barium oxide (space group P63mc) was studied in r²SCAN, where its average volume per atom equals 24 Å^3/atom.

HfNbS4 (space group P-3m1) (under uniaxial strain of +2.4% in the [1-100] direction) was studied in MS1, where its DOS near EF (about ±0.4 eV) equals 0.350 states/eV per atom.